Q: What does vdW-DF-cx give for BiSbBr6 (space group C2)?
A: The energy of formation is -0.95 eV/atom.